Simulation summary

The (110) surface of ScZrRuCo [P4mm] (9.0 Å film) was studied in PBEsol (remark: doubtful), where its largest on-site spin moment equals 0.000 Bohr magnetons. A sheet of ScBiTe<sub>3</sub> [R3m, No. 160] (number of layers: 2) was studied in PET-OMAD-S+D3(BJ) (machine-learned potential), where its energy of cleavage equals 0.89 J m⁻².